Calculated properties

NbCoP (niobium cobalt phosphide) in P-62m | MACE-MPA-0 (machine-learned potential) | modulus of rigidity (Hill average): 114.4 GPa | E_Hill: 303.0 GPa | second-order elastic constant C11: 416.6 GPa | second-order elastic constant C12: 188.9 GPa | second-order elastic constant C13: 240.0 GPa | second-order elastic constant C33: 422.7 GPa
Hf4NiGe (hafnium nickel germanide) in I422 | DFT (PBEsol) | modulus of rigidity (Hill average): 34.16 GPa | E_Hill: 94.67 GPa | second-order elastic constant C11: 190.8 GPa | second-order elastic constant C12: 115.3 GPa | second-order elastic constant C13: 123.9 GPa | second-order elastic constant C33: 145.7 GPa
ScLiZnAl in F-43m | PET-OMAD-S (machine-learned potential) | modulus of rigidity (Hill average): 42.90 GPa | E_Hill: 106.4 GPa | second-order elastic constant C11: 103.6 GPa | second-order elastic constant C12: 50.46 GPa | second-order elastic constant C44: 59.15 GPa | Poisson's ratio from the Hill-averaged bulk and shear moduli: 0.240
Nb3W2Mo in Amm2 | PET-OMat-S (machine-learned potential) | modulus of rigidity (Hill average): 63.38 GPa | E_Hill: 173.8 GPa | Poisson's ratio from the Hill-averaged bulk and shear moduli: 0.371 | speed of sound (longitudinal, polycrystalline): 5.060 km/s | vt (polycrystal): 2.291 km/s | Debye temperature from elastic constants: 299.0 K